Simulation summary

Compound & Space group & Method & Result \\
\hline
BaGa$_{2}$HfCl$_{8}$ & P2/m, #10 & r2SCAN+rVV10 & Cl 3p orbital occupancy per atom 5.5; band center ε_3p − E$_{VBM}$ of occupied Cl states -2.86 eV \\
SrCaCdP2 & Cmc21 & r2SCAN+rVV10 & Cd 4d orbital occupancy per atom 10; band center ε_4d − E$_{VBM}$ of occupied Cd states -8.66 eV; P 3p orbital occupancy per atom 4.8; band center ε_3p − E$_{VBM}$ of occupied P states -1.79 eV \\
RbCaRu$_{2}$O$_{8}$ & P-3m1, #164 & DFT (r2SCAN) & Rb 4p orbital occupancy per atom 6.0; centre of gravity of the occupied Rb 4p states with respect to the Fermi energy -10.23 eV; Ru 4d orbital occupancy per atom 5.3; centre of gravity of the occupied Ru 4d states with respect to the Fermi energy -6.53 eV; O 2p orbital occupancy per atom 4.8; centre of gravity of the occupied O 2p states with respect to the Fermi energy -4.09 eV \\
Ti$_{3}$SbN & Cmcm, #63 & DFT (r2SCAN) & Ti 3d orbital occupancy per atom 2.9; centre of gravity of the occupied Ti 3d states with respect to the Fermi energy -2.18 eV; Sb 5s orbital occupancy per atom 1.5; centre of gravity of the occupied Sb 5s states with respect to the Fermi energy -10.80 eV; Sb 5p orbital occupancy per atom 3.7; centre of gravity of the occupied Sb 5p states with respect to the Fermi energy -4.16 eV \\
Zr$_{3}$Ir & I-42m, #121 & DFT (r2SCAN) & Zr 4d orbital occupancy per atom 3.1; centre of gravity of the occupied Zr 4d states with respect to the Fermi energy -1.77 eV; Ir 5d orbital occupancy per atom 7.9; centre of gravity of the occupied Ir 5d states with respect to the Fermi energy -3.35 eV \\
C$_{12}$H$_{6}$Br$_{2}$Cu$_{2}$FeN$_{8}$ & C2/c, #15 & r2SCAN+rVV10 & Cu 3d orbital occupancy per atom 9.6; band center ε_3d − E$_{VBM}$ of occupied Cu states -1.72 eV; Fe 3d orbital occupancy per atom 6.5; band center ε_3d − E$_{VBM}$ of occupied Fe states -1.44 eV; C 2p orbital occupancy per atom 2.4; band center ε_2p − E$_{VBM}$ of occupied C states -5.70 eV \\
Nb$_{2}$IrZn & Pmmm, #47 & DFT (r2SCAN) & Nb 4d orbital occupancy per atom 4.4; centre of gravity of the occupied Nb 4d states with respect to the Fermi energy -2.36 eV; Ir 5d orbital occupancy per atom 7.9; centre of gravity of the occupied Ir 5d states with respect to the Fermi energy -3.27 eV; Zn 3d orbital occupancy per atom 9.9; centre of gravity of the occupied Zn 3d states with respect to the Fermi energy -7.34 eV \\
C$_{15}$H$_{17}$ClN$_{2}$ & P-1, #2 & r2SCAN+rVV10 & C 2p orbital occupancy per atom 2.8; band center ε_2p − E$_{VBM}$ of occupied C states -5.54 eV; H 1s orbital occupancy per atom 0.7; band center ε_1s − E$_{VBM}$ of occupied H states -5.86 eV; N 2p orbital occupancy per atom 3.4; band center ε_2p − E$_{VBM}$ of occupied N states -4.57 eV \\
WMo$_{3}$Se$_{4}$S$_{4}$ & P-6m2, #187 & r2SCAN+rVV10 & S 3p orbital occupancy per atom 4.3; band center ε_3p − E$_{VBM}$ of occupied S states -4.10 eV \\
C$_{9}$H$_{12}$Cl$_{2}$CuN$_{4}$ & P-1, #2 & r2SCAN+rVV10 & Cu 3d orbital occupancy per atom 9.3; band center ε_3d − E$_{VBM}$ of occupied Cu states -2.17 eV; C 2p orbital occupancy per atom 2.8; band center ε_2p − E$_{VBM}$ of occupied C states -4.95 eV; N 2p orbital occupancy per atom 3.3; band center ε_2p − E$_{VBM}$ of occupied N states -5.64 eV \\
V$_{5}$W$_{2}$Cr & I4/mmm, #139 & DFT (r2SCAN) & V 3d orbital occupancy per atom 3.9; centre of gravity of the occupied V 3d states with respect to the Fermi energy -1.49 eV; W 5d orbital occupancy per atom 5.1; centre of gravity of the occupied W 5d states with respect to the Fermi energy -2.24 eV; Cr 3d orbital occupancy per atom 5.1; centre of gravity of the occupied Cr 3d states with respect to the Fermi energy -1.61 eV \\
Er2ZnS4 & Pnma & DFT (r2SCAN) & Er 5d orbital occupancy per atom 1.7; Zn 3d orbital occupancy per atom 10; band center ε_3d − E$_{VBM}$ of occupied Zn states -5.96 eV; S 3p orbital occupancy per atom 4.9; band center ε_3p − E$_{VBM}$ of occupied S states -1.89 eV \\
ZrSi2-type titanium digermanide & - & DFT (r2SCAN) & Ti 3d orbital occupancy per atom 3.1; centre of gravity of the occupied Ti 3d states with respect to the Fermi energy -2.29 eV; Ge 4s orbital occupancy per atom 1.4; centre of gravity of the occupied Ge 4s states with respect to the Fermi energy -9.23 eV; Ge 4p orbital occupancy per atom 2.8; centre of gravity of the occupied Ge 4p states with respect to the Fermi energy -4.25 eV \\
LaPd2P2 & P4/nmm & DFT (r2SCAN) & P 3p orbital occupancy per atom 3.6; centre of gravity of the occupied P 3p states with respect to the Fermi energy -4.01 eV \\
C$_{15}$H$_{18}$ClNO & P-1, #2 & r2SCAN+rVV10 & C 2p orbital occupancy per atom 2.8; band center ε_2p − E$_{VBM}$ of occupied C states -4.74 eV; H 1s orbital occupancy per atom 0.7; band center ε_1s − E$_{VBM}$ of occupied H states -5.04 eV; O 2p orbital occupancy per atom 4.3; band center ε_2p − E$_{VBM}$ of occupied O states -3.87 eV \\
Mg$_{2}$HfRh$_{4}$Ga & P4/mmm, #123 & DFT (r2SCAN) & Ga 4p orbital occupancy per atom 2.5; centre of gravity of the occupied Ga 4p states with respect to the Fermi energy -3.50 eV \\
Ti$_{6}$AuBi & Pm-3, #200 & DFT (r2SCAN) & Bi 6p orbital occupancy per atom 3.8; centre of gravity of the occupied Bi 6p states with respect to the Fermi energy -4.13 eV \\
HfNiSb & P-6m2, #187 & DFT (r2SCAN) & Sb 5p orbital occupancy per atom 3.7; centre of gravity of the occupied Sb 5p states with respect to the Fermi energy -4.36 eV \\
YZrRhCu & F-43m, #216 & DFT (r2SCAN) & Cu 3d orbital occupancy per atom 9.7; centre of gravity of the occupied Cu 3d states with respect to the Fermi energy -3.33 eV \\
GeIr$_{2}$Se$_{5}$ & P2/m, #10 & r2SCAN+rVV10 & Ge 4s orbital occupancy per atom 1.4; band center ε_4s − E$_{VBM}$ of occupied Ge states -8.82 eV; Ge 4p orbital occupancy per atom 2.3; Ir 5d orbital occupancy per atom 7.7; band center ε_5d − E$_{VBM}$ of occupied Ir states -3.04 eV; Se 4p orbital occupancy per atom 4.2 \\
C$_{5}$H$_{6}$ClN$_{3}$ & P2$_{1}$/c, #14 & r2SCAN+rVV10 & Cl 3p orbital occupancy per atom 5.1; band center ε_3p − E$_{VBM}$ of occupied Cl states -3.77 eV \\
SrPd3Ga5 & Cmcm & DFT (r2SCAN) & Pd 4d orbital occupancy per atom 9.3; centre of gravity of the occupied Pd 4d states with respect to the Fermi energy -3.61 eV; Ga 4s orbital occupancy per atom 1.1; centre of gravity of the occupied Ga 4s states with respect to the Fermi energy -6.62 eV; Ga 4p orbital occupancy per atom 2.2; centre of gravity of the occupied Ga 4p states with respect to the Fermi energy -3.51 eV \\
cubic Cs$_{2}$CuSbCl$_{6}$ & - & r2SCAN+rVV10 & Cs 5p orbital occupancy per atom 6.0; band center ε_5p − E$_{VBM}$ of occupied Cs states -8.45 eV; Cu 3d orbital occupancy per atom 9.8; band center ε_3d − E$_{VBM}$ of occupied Cu states -1.32 eV; Sb 5s orbital occupancy per atom 1.9; band center ε_5s − E$_{VBM}$ of occupied Sb states -8.72 eV \\
Cs$_{2}$Th$_{2}$S$_{5}$ & Cmce, #64 & r2SCAN+rVV10 & Cs 5p orbital occupancy per atom 6.0; band center ε_5p − E$_{VBM}$ of occupied Cs states -8.01 eV; Th 6d orbital occupancy per atom 2.2; Th 5f orbital occupancy per atom 0.6; band center ε_5f − E$_{VBM}$ of occupied Th states -1.50 eV; S 3p orbital occupancy per atom 4.7 \\
La$_{4}$RhInGe$_{4}$ & C2/m, #12 & DFT (r2SCAN) & In 5s orbital occupancy per atom 1.2; centre of gravity of the occupied In 5s states with respect to the Fermi energy -5.36 eV; In 5p orbital occupancy per atom 1.9; centre of gravity of the occupied In 5p states with respect to the Fermi energy -2.26 eV; Ge 4s orbital occupancy per atom 1.3; centre of gravity of the occupied Ge 4s states with respect to the Fermi energy -8.41 eV \\
ScNb$_{2}$B$_{4}$ & Immm, #71 & DFT (r2SCAN) & Sc 3d orbital occupancy per atom 1.9; centre of gravity of the occupied Sc 3d states with respect to the Fermi energy -2.82 eV; Nb 4d orbital occupancy per atom 4.0; centre of gravity of the occupied Nb 4d states with respect to the Fermi energy -2.66 eV; B 2p orbital occupancy per atom 2.5; centre of gravity of the occupied B 2p states with respect to the Fermi energy -3.89 eV \\
Ti2VSe4 & C2/m & DFT (r2SCAN) & Ti 3d orbital occupancy per atom 2.8; band center ε_3d − E$_{VBM}$ of occupied Ti states -2.50 eV; V 3d orbital occupancy per atom 3.8; band center ε_3d − E$_{VBM}$ of occupied V states -1.65 eV; Se 4p orbital occupancy per atom 4.6; band center ε_4p − E$_{VBM}$ of occupied Se states -3.79 eV \\
AgCrSnSe$_{3}$ & Cmcm, #63 & DFT (r2SCAN) & Ag 4d orbital occupancy per atom 9.8; band center ε_4d − E$_{VBM}$ of occupied Ag states -4.18 eV; Cr 3d orbital occupancy per atom 4.7; band center ε_3d − E$_{VBM}$ of occupied Cr states -2.30 eV; Sn 5s orbital occupancy per atom 1.7; band center ε_5s − E$_{VBM}$ of occupied Sn states -6.36 eV \\
K$_{2}$Na$_{2}$NpO$_{4}$ & C2/m, #12 & r2SCAN+U & O 2p orbital occupancy per atom 5.0; band center ε_2p − E$_{VBM}$ of occupied O states -2.69 eV \\
HfNbSn & I4/mmm & DFT (r2SCAN) & Hf 5d orbital occupancy per atom 3.1; centre of gravity of the occupied Hf 5d states with respect to the Fermi energy -1.87 eV; Nb 4d orbital occupancy per atom 4.3; centre of gravity of the occupied Nb 4d states with respect to the Fermi energy -1.83 eV; Sn 5s orbital occupancy per atom 1.2; centre of gravity of the occupied Sn 5s states with respect to the Fermi energy -8.25 eV \\
Sc$_{4}$NiRu$_{2}$Sn & R-3m, #166 & DFT (r2SCAN) & Sn 5s orbital occupancy per atom 1.4; centre of gravity of the occupied Sn 5s states with respect to the Fermi energy -8.27 eV; Sn 5p orbital occupancy per atom 3.2; centre of gravity of the occupied Sn 5p states with respect to the Fermi energy -3.04 eV \\
La$_{2}$Pd$_{4}$Pt$_{2}$P & I4/mmm, #139 & DFT (r2SCAN) & Pt 5d orbital occupancy per atom 8.9; centre of gravity of the occupied Pt 5d states with respect to the Fermi energy -3.70 eV; P 3p orbital occupancy per atom 3.6; centre of gravity of the occupied P 3p states with respect to the Fermi energy -5.35 eV \\